Calculated properties

optB88-vdW//rev-vdW-DF2 gives a (100)-oriented CuAl surface (C2/m) (outer planes as cut: Al/Cu/AlCu/Cu at depths of 0.0/0.1/1.2/2.3 Å, axes: 12.1 × 4.1 × 6.9 Å) (remark: not checked against measurements) a surface energy σ of 1.32 J m⁻².
r²SCAN on r²SCAN+rVV10 geometries predicts that a C atom (bonded to H and 2 C; one of 5 alike) of intact adsorbed PhSH on pristine TiN (100) facet (coverage 0.86 × 10¹⁴ cm⁻²) has a ground-state QTAIM charge of C of -0.16 e, a QTAIM charge of C in the presence of the core hole, including the hole's charge of -1.31 e, a core-hole-induced increase in the adsorbate's Bader electron count (overestimates CT) of 1.03 and a range (max − min) of C 1s shifts over like atoms in the initial-state approximation of 0.23 eV.